Q: What does hybrid DFT (HSE06) give for BaSr$_2$O$_3$ (Immm) (Imm2 ordered phase)?
A: The atomic volume is 18.5 Å³/atom.

Task: estimate the PET-OMat-S (machine-learned potential) result for Ni$_3$Cu$_2$Zn$_3$ (Immm) (-1.5% biaxial strain parallel to (001)).
Answer: atomic volume 11.8 Å³/atom